amorphous Ga-Zn oxide (Ga:Zn = 1:2), O atom (bonded to 1 Ga and 3 Zn; 2.74 Å from the defect) at interstitial H (charge -1; as H on metal; nearest metals Zn at 1.6 Å, Zn at 2.0 Å, Zn at 2.4 Å, Ga at 2.5 Å and Ga at 2.9 Å)
functional: HSE06 on r²SCAN geometries
remark: such values missed their lab check; a learned potential made the glass; usually not the lowest form at this charge; includes a lasting rearrangement of the glass
¹⁷O quadrupolar coupling constant C_Q: -2.59 MHz

interstitial H in the subsurface of Si-terminated TaSi2(10-12), most favorable subsurface site in the top 2.15 Å for the most weakly adsorbed atom at a coverage of 9.8 H atoms per nm² (10 per supercell), the rest left on the surface
functional: rev-vdW-DF2
remark: metastable, as a structure with another adatom moved lies lower
H vibrational frequency (lowest of three modes, frozen lattice): 578 cm^-1
middle of the three vibrational frequencies of H (host atoms fixed): 1097 cm^-1
highest of the three vibrational frequencies of H (host atoms fixed): 1555 cm^-1

InP, O_P-O_P complex, charge +2, C2v symmetry, atom: the other of the defect's two O, with 3 In as neighbours
functional: r²SCAN
remark: the structure may be metastable in r2SCAN
Einstein frequency along the stiffest axis (all other atoms fixed): 389 cm^-1
second-highest vibrational wavenumber from the single-atom partial Hessian (all other atoms frozen): 375 cm^-1
lowest principal Einstein frequency of the atom with the rest of the lattice held fixed: 219 cm^-1

bare CoSi2(111), ending in a Si-Co-Si trilayer, C atom (bonded to H and 2 C; one of 4 alike) of intact adsorbed ZrCp(NMe2)3, coverage 0.91 per nm²
functional: r²SCAN ΔSCF on r²SCAN+rVV10 geometries
remark: not checked against measurements; partly dissociated, with a bond stretched by over 18%
initial-state part of the C 1s shift (relative to C bonded to H, 2 C and Zr in gaseous ZrCp(NMe2)3, after adding the adsorbate-free surface's work function): 0.59 eV